Simulation summary

* Sc3In2N5 (C2/m), (100) surface, 18.4 Å film: DFT (PBE) (remark: doubtful: it includes the strain energy of another functional's geometry) surface energy 2.22 J/m2
* rhombohedral magnesium germanium nitride (R-3m, rhombohedral), (11-20) surface, d_slab = 5.9 Å: DFT (PBE) (remark: doubtful: it includes the strain energy of another functional's geometry) surface energy 1.67 J/m2
* chalcopyrite CuAlS2 (I-42d), (110) surface, 7.6 Å film: MACE-MPA-0 (machine-learned potential) surface energy 0.51 J/m2
* trigonal C1 Ge1 Si1 Sn1 (P3m1, trigonal), (11-20) surface, d_slab = 3.7 Å: SevenNet-0 (machine-learned potential) surface energy 0.72 J/m2
* dhcp palladium, (0001) surface, d_slab = 15.8 Å: DFT (r2SCAN) (remark: doubtful: it includes the strain energy of another functional's geometry) surface energy 1.43 J/m2; vs lab value: Pd (fcc, Fm-3m): mean surface energy 2.1 J/m²
* tetragonal La2 N4 O3 Si3 (P-421m, tetragonal), (100) surface, d_slab = 3.9 Å: DFT (r2SCAN) (remark: doubtful: it includes the strain energy of another functional's geometry) surface energy 1.73 J/m2
* rhombohedral Mg1 O2 Pt1 (R-3m, rhombohedral), (11-20) surface, d_slab = 5.9 Å: WC (remark: doubtful: it includes the strain energy of another functional's geometry) surface energy 1.23 J/m2
* ScAlO3 perovskite (Pnma), (001) surface, 9.9 Å film: rigid-ion Morse (force field) surface energy 2.28 J/m2
* trigonal Al1 B1 N1 P1 (P3m1, trigonal), (11-20) surface, d_slab = 11.1 Å: DFT (r2SCAN) surface energy 1.38 J/m2
* hexagonal cadmium sulfide (P63/mmc, hexagonal), (11-20) surface, d_slab = 11.5 Å: revPBE (remark: doubtful: it includes the strain energy of another functional's geometry) surface energy 0.08 J/m2
* AuGa2 (Fm-3m), (110) surface, 11.0 Å film: PBE+D3 (remark: doubtful: it includes the strain energy of another functional's geometry) surface energy 1.04 J/m2
* PbSi4Ge5 (I-4m2), (100) surface, 4.1 Å film: PET-OMat-S (machine-learned potential) surface energy 0.66 J/m2
* MgZnSe2 (P63mc), (10-10) surface, 3.6 Å film: PET-MAD-S 1.6 (machine-learned potential) surface energy 0.36 J/m2
* orthorhombic cesium triiodide (Pnma, orthorhombic), (001) surface, d_slab = 15.7 Å: PET-OMAD-S+D3(BJ) (machine-learned potential) surface energy 0.26 J/m2
* anti-Ruddlesden–Popper Ca4Bi2O, (100) surface, d_slab = 9.4 Å: DFT (PBEsol) surface energy 0.87 J/m2
* monoclinic Ag1 K1 O4 Y2 (C2/m, monoclinic), (010) surface, d_slab = 6.8 Å: DFT (PBE) (remark: doubtful: it includes the strain energy of another functional's geometry) surface energy 0.85 J/m2